FeB2 [R-3m, #166] / PET-OMat-S (machine-learned potential) / ΔHf -0.17 eV per atom
Sn3AsO4F3 [R3] / vdW-DF-C09 (remark: doubtful: it includes the strain energy of another functional's geometry) / ΔHf -1.71 eV per atom
BaYbCu2Se2F2 [P4mm] / SevenNet-l3i5 (machine-learned potential) / ΔHf -2.07 eV per atom
Fe2Mn [Immm, #71] / GGA-PBEsol (remark: not the ground state; doubtful) / ΔHf 0.01 eV per atom
Cs2TaBr6 [Fm-3m, #225] / GGA-PBEsol / ΔHf -1.49 eV per atom
Cd5STe4 [R-3m] / MACE-MPA-0 (machine-learned potential) / ΔHf -0.33 eV per atom
ZnSb2O6 [C2/m, #12] / r²SCAN / ΔHf -1.47 eV per atom
Ba2NiF6 [I4/mmm, #139] / GGA-PBEsol / ΔHf -3.12 eV per atom
TaAg2 [Immm, #71] / HSE / ΔHf 0.43 eV per atom
Sc3IrRhPb [I4/mmm], I4/mmm order with 80% unlike pairs / PET-OMat-S (machine-learned potential) / ΔHf -0.80 eV per atom
Rh21B6Sn2 [Fm-3m, #225] / GGA-PBEsol / ΔHf -0.28 eV per atom
LiAgB2S4 [I-4, #82] / GGA-PBEsol / ΔHf -0.57 eV per atom
Ba2Au3Se2Te2 [I4/mmm, #139] / GGA-PBEsol / ΔHf -0.65 eV per atom
Pt7Co [I4/mmm] / LDA (remark: not the ground state) / ΔHf 0.00 eV per atom
CaRhF6 [R-3m, #166] / TM (remark: doubtful: it includes the strain energy of another functional's geometry) / ΔHf -2.45 eV per atom
Mo2RhNi [P4/mmm, #123] / OFR2 / ΔHf -0.06 eV per atom
Cd6Rh2Pt [P-3m1, #164] / GGA-PBEsol / ΔHf -0.10 eV per atom
ZrTi3V8N4 [I4mm, #107] / GGA-PBEsol / ΔHf -0.97 eV per atom
Ca5Al4Sn [P4/mmm, #123] / r²SCAN-L (remark: doubtful: it includes the strain energy of another functional's geometry) / ΔHf -0.30 eV per atom
Ru2CuAl [P4/mmm, #123] / mBEEF / ΔHf -0.20 eV per atom
SrMg3PbN4 [P-1], P1 order with 27% unlike pairs / PET-MAD-S 1.6+D3(BJ) (machine-learned potential) / ΔHf -0.61 eV per atom
Sn3Ge12Pb [P3m1, #156] / GGA-PBEsol / ΔHf 0.10 eV per atom
ScTaCo [P4/nbm, #125] / MACE-MPA-0 (machine-learned potential) / ΔHf -0.19 eV per atom
Ti2TaFe [P4/mmm, #123] / LDA (remark: doubtful: it includes the strain energy of another functional's geometry) / ΔHf -0.18 eV per atom